First-principles data

We ran rigid-ion Morse (force field) on Mg$_5$ZnO$_6$ (P$\bar{4}$m2) and found that its ΔH$_{mix}$ relative to MgO (Pm$\bar{3}$n) and ZnO (Pm$\bar{3}$n) is 0.188 meV per atom.

When MgZn$_5$O$_6$ (P$\bar{4}$m2) is calculated with rigid-ion Morse (force field), the ΔH$_{mix}$ relative to MgO (Pm$\bar{3}$n) and ZnO (Pm$\bar{3}$n) is 0.208 meV per atom.